Simulation summary

According to r²SCAN + Landauer transport, B at the Σ5 (210)[001] symmetric tilt grain boundary in fcc Cu (interstitial, 7.0 solute atoms per nm²) (remark: this method missed its lab check on pure metals' clean boundaries; may not be converged) has a solute contribution to the specific grain boundary resistance of 0.276 fΩ m², an ASR (area-specific resistance) of 0.417 fΩ m², a mean probability of electron backscattering at the interface of 32.6 % and a ballistic Landauer conductance per unit area of 0.7800 ×10¹⁵ S/m².

At the r²SCAN + Landauer transport level, Cu at the symmetric tilt GB in hcp Ru with boundary plane (20$\bar{2}$1) and tilt axis [1$\bar{2}$10] (taking the place of ruthenium atoms, 4.18 solute atoms per square nanometre) (remark: this method missed its lab check on pure metals' clean boundaries; may not be converged) shows a solute contribution to the specific grain boundary resistance of 0.197 fΩ m², an ASR (area-specific resistance) of 0.663 fΩ m², a mean probability of electron backscattering at the interface of 49.9 % and a ballistic Landauer conductance per unit area of 0.7519 ×10¹⁵ S/m².

According to LAK + Landauer transport, F at the Σ3 (112)[1-10] symmetric tilt grain boundary (coherent twin) in bcc Mo (interstitial, 2.74 solute atoms per nm²) (remark: the same calculation in r2SCAN missed its lab check on pure metals' clean boundaries) has a solute contribution to the specific grain boundary resistance of 0.316 fΩ m², an ASR (area-specific resistance) of 0.982 fΩ m², a mean probability of electron backscattering at the interface of 53.1 % and a ballistic Landauer conductance per unit area of 0.5407 ×10¹⁵ S/m².

According to r²SCAN + Landauer transport, the CsCl-type NiAl Σ3 (111)[1$\bar{1}$0] symmetric tilt boundary with Si replacing Al (solute coverage 3.52 atoms/nm²) (remark: this method missed its lab check on pure metals' clean boundaries; may not be converged) has a solute contribution to the specific grain boundary resistance of 0.086 fΩ m², an ASR (area-specific resistance) of 0.786 fΩ m², a mean probability of electron backscattering at the interface of 45.9 % and a ballistic Landauer conductance per unit area of 0.5842 ×10¹⁵ S/m².